Computed values

Mg at the Σ11 (113)[1-10] symmetric tilt grain boundary in fcc Ir, one solute atom per 0.86 nm² by RPBE (remark: the same calculation in r2SCAN missed its lab check) → ΔE_seg for the most stable segregation site, bulk Ir substitutional reference (negative = attractive) -0.24 eV
gas-phase reaction VCl3(OSiMe3) → VCl3 + OSiMe3 by a collision-limit estimate on ωB97M(2)//PBE0-D3(BJ) (remark: not checked against measurements) → log10 k∞ (s⁻¹), upper bound, 200 °C -26.5, log10 k∞ (s⁻¹), upper bound, 300 °C -18.5, log10 k∞ (s⁻¹), upper bound, 400 °C -12.9
α-Al2O3 [R-3c], C on Al's site, charge +1, C3 symmetry, local vibrational mode: the highest of 2, 2-fold degenerate by r²SCAN (remark: its lab check passed, but had no case like this) → harmonic frequency ω 1398 cm⁻¹, harmonic frequency from the reduced set of displacements used to compare functionals 1400 cm⁻¹, ω_harm (¹²C → ¹³C at the defect's C) 1357 cm⁻¹
CH3N(CH2)CHO(ads) → CH3NCHO(ads) + CH2(ads) on Cu(111) by rev-vdW-DF2 (remark: not checked against measurements) → energy of reaction with all species adsorbed separately 0.39 eV
GaN (gallium nitride), Pb(Ga), net spin 1 μB at charge 0 and 0 μB at charge -1 by r²SCAN (remark: one charge would lose its carrier to a band; this method missed its lab check) → trap level Et − Ev (1−/0) 2.50 eV, trap depth Ec − Et (1−/0) -0.14 eV
gas-phase reaction PdBr2 → PdBr + Br by a collision-limit estimate on r²SCAN-D4//PBE0-D3(BJ) (remark: not checked against measurements; a ground state's spin is unsure) → log10 k∞ (s⁻¹), upper bound, 200 °C -7.8, log10 k∞ (s⁻¹), upper bound, 300 °C -3.7, log10 k∞ (s⁻¹), upper bound, 400 °C -0.8
initially bare monoclinic ZrO2(-111), after replacing 5.3 O per nm² by 2 Br each, 1.33 nm² cell by r²SCAN+rVV10 (remark: a rebuilt layer, which a real surface needn't reach) → mean Bader charge of lifted surface Zr bonded to 3 Br from the added atoms, before modification 2.65 e, average Bader atomic charge after the modification, for lifted surface Zr bonded to 3 of the added Br 2.37 e, mean d(Zr–O) of intact back bonds before modification (lifted surface Zr bearing 3 added Br) 2.278 Å, Zr–O bond length following modification, averaged over the intact back bonds of raised surface Zr bonded to 3 added Br 2.094 Å
gaseous SiH3(iPr), name: isopropylsilane by CCSD(T)//ωB97X-D3(BJ) (remark: not checked against measurements) → ionisation energy (vertical) 10.45 eV, adiabatic ionisation potential (AIP) 9.40 eV
4-layer WSe2 with AbA CaC AcA CbC stacking, sites lettered from the bottom, anions in capitals by HSE06 on r²SCAN+rVV10 geometries (remark: not checked against measurements) → calculated E_gap 1.7 eV
the gas-phase reaction [Ba(NEt2)2]2 → 2 Ba(NEt2)2 by a collision-limit estimate on PBE0-D3(BJ) (remark: not checked against measurements) → log10 k∞ (s⁻¹), upper bound, 200 °C 0.5, log10 k∞ (s⁻¹), upper bound, 300 °C 4.2, log10 k∞ (s⁻¹), upper bound, 400 °C 6.7
cyclo[C(CH2)CHCHCHCH](ads) on Pt(111) by rev-vdW-DF2 (remark: this method missed its lab check) → adsorption energy E_ads (negative = bound) -3.35 eV, formation energy w.r.t. CH4(g) + H2(g) 4.49 eV
freestanding ZnO thin film with (11-20) orientation and 10 cation layers derived from the wurtzite structure (P63mc), with 1 HF taken up on each face per 29 Å² cell by r²SCAN on r²SCAN+rVV10 geometries (remark: not checked against measurements; sensitive to the arrangement of H) → absolute difference in E_vac between the top and bottom surfaces 0.01 eV